Simulation summary

a-InGaZnO4 (low density, 5.24 g/cc), O atom (bonded to 2 Ga and 1 Zn; 3.61 Å from the defect) at an O vacancy (charge 0; the missing O was bonded to 1 In and 2 Zn; nearest metals In at 1.7 Å, Zn at 1.7 Å, Zn at 2.9 Å, Ga at 3.1 Å and Ga at 3.3 Å) | HSE06 on r²SCAN geometries (remark: such values missed their lab check; a learned potential made the glass) | C_Q (e²qQ/h) of ¹⁷O: 5.64 MHz